| Compound | Case | Method | Remark | Domain wall energy density [mJ/m²] |
|---|---|---|---|---|
| w-GaP with a 180° domain wall on (10-10) | zigzag IDB* | DFT (PBEsol) | not checked against measurements; sensitive to the k-mesh | 235.3 |